Calculated properties

| compound | symmetry | functional | result |
|---|---|---|---|
| orthorhombic Zr3Ir2Si3 | Cmcm, orthorhombic | r2SCAN | Zr 4d contribution to N(E_F) in states per eV per Zr atom 0.94; Ir 5d contribution to N(E_F) in states per eV per Ir atom 0.54; Si 3p contribution to N(E_F) in states per eV per Si atom 0.17 |
| orthorhombic RuSbTe | Pmn2_1, orthorhombic | r2SCAN | average Bader volume of Ru 18.3 Å3; average Bader volume of Sb 23.8 Å3; average Bader volume of Te 25.7 Å3 |